DFT results

scheelite-type BaMoO4 in I41/a
functional: PBEsol, harmonic, on the crystal relaxed again in that
frequency of the highest optical mode at Γ with LO–TO splitting: 899 cm⁻¹

γ-CuBr in F4̄3m, cubic
functional: r²SCAN+D4
frequency of the highest optical mode at Γ with LO–TO splitting: 163 cm⁻¹
long-wavelength LO phonon frequency ω_LO: 163 cm⁻¹
measured: zone-centre LO phonon 164 cm⁻¹ (from phonon structure interval of free-exciton excitation spectrum, low temperature, luminescence excitation spectrum)

KPb2Cl5 in P21/c
functional: DFT (PBE)
remark: it relaxed far from the starting structure
frequency of the highest optical mode at Γ with LO–TO splitting: 217 cm⁻¹

trippkeite CuAs₂O₄
functional: revPBE
remark: it relaxed far from the starting structure
frequency of the highest optical mode at Γ with LO–TO splitting: 736 cm⁻¹

tetragonal BiOI in P4/nmm, tetragonal
functional: B3LYP
remark: it relaxed far from the starting structure
frequency of the highest optical mode at Γ with LO–TO splitting: 488 cm⁻¹

hcp Zn in P63/mmc
functional: MS2
remark: the same as without the splitting, since it has no polar mode
frequency of the highest optical mode at Γ with LO–TO splitting: 145 cm⁻¹

CsCl-type CsBr in Pm3̄m, cubic
functional: r²SCAN+D4
frequency of the highest optical mode at Γ with LO–TO splitting: 111 cm⁻¹
long-wavelength LO phonon frequency ω_LO: 111 cm⁻¹
measured: zone-centre LO phonon 112 cm⁻¹ (infrared reflectivity oscillator fit)

zinc-blende ZnS in F-43m
functional: B3LYP
frequency of the highest optical mode at Γ with LO–TO splitting: 334 cm⁻¹
long-wavelength LO phonon frequency ω_LO: 334 cm⁻¹
measured: zone-centre LO phonon 352 cm⁻¹ (zincblende, 298 K)